DFT results

[PBEsol] orthorhombic Al6AsP4Sb (C222) (remark: without LO-TO splitting): highest zone-center phonon frequency = 423 cm⁻¹
[MACE-MPA-0 (machine-learned potential)] tetragonal Ag2Co4TaTi (P-4m2) (remark: without LO-TO splitting): highest zone-center phonon frequency = 256 cm⁻¹
[MACE-MPA-0 (machine-learned potential)] Ba2NiLi3Si2 (P3m1) (remark: without LO-TO splitting): highest zone-center phonon frequency = 408 cm⁻¹
[PBEsol] triclinic AuCdF5 (P-1) (remark: without LO-TO splitting): highest zone-center phonon frequency = 582 cm⁻¹
[PET-OMat-S (machine-learned potential)] rhombohedral NbZn4 (R-3m) (remark: without LO-TO splitting): highest zone-center phonon frequency = 204 cm⁻¹
[PET-OMat-S (machine-learned potential)] tetragonal C2Fe2Sm (I4/mmm) (remark: without LO-TO splitting): highest zone-center phonon frequency = 584 cm⁻¹
[PBEsol] Hf2RuGe2 (P4/mbm) (remark: without LO-TO splitting): highest zone-center phonon frequency = 289 cm⁻¹
[optPBE-vdW] hexagonal CHf2Sb (P6_3/mmc) (remark: without LO-TO splitting): highest zone-center phonon frequency = 548 cm⁻¹
[PET-OMat-S (machine-learned potential)] tetragonal ReW8 (I4/mmm) (remark: without LO-TO splitting): highest zone-center phonon frequency = 200 cm⁻¹
[PET-MAD-S 1.6 (machine-learned potential)] AgCd6Sn (P4/mmm) (remark: without LO-TO splitting): highest zone-center phonon frequency = 128 cm⁻¹
[PBEsol] rhombohedral CaO8Rb2Se2 (R-3m) (remark: without LO-TO splitting): highest zone-center phonon frequency = 911 cm⁻¹
[EAM (force field)] orthorhombic CoCuPdPt (Pmmm) (remark: without LO-TO splitting): highest zone-center phonon frequency = 253 cm⁻¹
[PBEsol] LiIrS2 (P-3m1) (remark: without LO-TO splitting): highest zone-center phonon frequency = 352 cm⁻¹
[CHGNet 0.3.0 (machine-learned potential)] monoclinic Cr3Fe2O12 (P2_1/c), on the lattice of Fe2Se3O12 (remark: without LO-TO splitting): highest zone-center phonon frequency = 817 cm⁻¹
[PET-MAD-S 1.6 (machine-learned potential)] PtAuAg2 (R-3m) (remark: without LO-TO splitting): highest zone-center phonon frequency = 164 cm⁻¹
[SevenNet-l3i5 (machine-learned potential)] cubic Cd3In (Pm-3m), +1.6% biaxial strain in the (001) plane (remark: without LO-TO splitting): highest zone-center phonon frequency = 78 cm⁻¹